With r2SCAN, we obtain for a substitutional Fe impurity at the Ga site (Fe_Ga) in cubic Ga7AlAs8 (F-43m, No. 216) (ordered-alloy host, Wyckoff position 24g, coordinated by 4 As atoms (mean bond length 2.46 Å)) a Bader charge of the Fe atom in charge state 0 of 0.85 e and a Bader charge of the Fe atom in charge state -1 of 0.74 e.
Calculations on Fe in an interstitial position (Fe_i) in alpha-quartz germanium(IV) oxide with r2SCAN (remark: this charge state isn't settled) yield a Bader charge of the Fe atom in charge state -1 of 1.05 e.